Simulation summary

crystal	system	method	remark	NQCC C_Q for Ga-71 [MHz]	EFG tensor asymmetry
amorphous InGaZnO4 generated with a cooling rate of 270 K/ps	Ga atom (bonded to 4 O; 2.22 Å from the defect) at interstitial H (charge -1; as a hydroxyl; nearest metals Ga at 2.2 Å, Ga at 2.3 Å, Ga at 2.6 Å, Zn at 2.7 Å and Ga at 2.8 Å)	DFT (r2SCAN)	such values missed their lab check; a learned potential made the glass; metals trap two of the electrons, and in HSE06 such forms are almost never as stable as charge +1; includes a lasting rearrangement of the glass	10.2	0.41